Calculated properties

optB86b-vdW on r2SCAN geometries gives Ta-site Hf (Hf_{Ta}) in TaC (Fm-3m, cubic) (remark: not checked against measurements) a heat of solution of hafnium (references: bulk Hf and bulk Ta) of -0.92 eV.
r²SCAN gives interphase-boundary diffusion of F along coincidence-matched Ir(111)/O-terminated α-quartz SiO2(0001) (matched at 13:4 surface cells, rotated by 13.9°, SiO2 strained by -0.4% and -0.4%) (remark: this method missed its lab check; an idealized interface; metastable, as the host can rebuild around the defect; some host atoms leave their sites in the lowest form; the defect probably lies lower away from the interface) an energy barrier for interstitial fluorine migration parallel to [-101] of 1.29 eV and an energy barrier for interstitial fluorine migration parallel to [1-21] of 1.29 eV.
HSE06 gives substitutional Cu (Cu_{Ge}) in Ge (at the measured lattice, charge -2, spin 1/2, about Cs symmetry, nucleus: Ge with 4 Ge at 2.45 to 2.46 Å, 2.46 Å from the atom with the most spin, mean of 2 alike) (remark: probably depends on the cell's size; sensitive to the k-mesh; the isotropic part lacks core polarization) a smallest-magnitude principal value of the ⁷³Ge hyperfine tensor of -4.44 MHz, a ⁷³Ge hyperfine principal value A2 (ordered by magnitude) of -4.98 MHz and a principal component of A(⁷³Ge) with the largest absolute value of -9.65 MHz.
r2SCAN with semicore states predicts that an O atom (bonded to 1 In, 2 Ga and 1 Zn at 1.82 to 2.52 Å) in amorphous In-Ga-Zn oxide (In:Ga:Zn = 1:4:1) (defect-free, quenched sample 4) (remark: such values missed their lab check; a learned potential made the glass; the sign means little, as η is near 1) has a C_Q (e²qQ/h) of ¹⁷O of 4.23 MHz.
PBEsol on HSE06 geometries predicts that vanadium in an interstitial position neighboring substitutional Au in Si (charge +1, spin 1/2, about C2v symmetry, nucleus: V with 9 Si at 2.43 to 2.77 Å and 1 Au at 2.75 Å, part of the defect and with the most spin) (remark: not checked against measurements; the ground state is unsure; may be spin-contaminated) has a vanadium-51 quadrupolar coupling CQ of 3.30 MHz.
HSE06 on r2SCAN geometries gives an O atom (bonded to 2 In and 1 Ga; 3.67 Å from the defect) at interstitial H (charge -1; as a hydroxyl; nearest metals Ga at 2.6 Å, In at 2.7 Å, In at 2.9 Å, In at 2.9 Å and Ga at 2.9 Å) in amorphous InGaO_x (In/Ga = 1/1) (remark: such values missed their lab check; a learned potential made the glass; metals trap two of the electrons, and in HSE06 such forms are almost never as stable as charge +1) a C_Q (e²qQ/h) of ¹⁷O of 5.54 MHz.
GGA-PBEsol gives the band of the bend of CH bonded to two C and Ru (mixed with the C-C stretch of CH bonded to two C and Ru; the 3rd highest in wavenumber of 5 such; 2 modes per cell) at the reacting site before the step O-Ru(C5H5)* + H2O → O-Ru(OH)* + CpH (earlier: RuCp2 binds at O-H and loses Cp as CpH) on hydroxylated α-cristobalite SiO2(101) (single silanols, 4.9 OH/nm²) (1.6 nm² cell) (remark: such values missed their lab check in r2SCAN+rVV10) an intensity-weighted ⟨ν̃_harm⟩ of 1022 cm^-1.
HSE06 gives vanadium (V, which isn't a vacancy) on Al's site in InAl3P4 (P-43m) (an ordered alloy) (remark: less sure for a partly filled d or f shell; the host's gap may be too narrow; this method missed its lab check) a (0/+1) CTL above the VBM of 0.12 eV, a (0/+1) CTL below the CBM of 2.28 eV, a (−1/0) CTL above the VBM of 1.81 eV and a (−1/0) CTL below the CBM of 0.59 eV.